With HISS, we obtain for a sheet of BiIn3Te6 a theoretical widest gap near the Fermi level of 0.694 eV and a theoretical gap between filled and empty levels of 0.694 eV.
With PET-MAD-S 1.6 (machine-learned potential), we obtain for the (100) surface of InPS2Se2 in C2 (14.7 Å film) a surface energy of 0.3 J/m².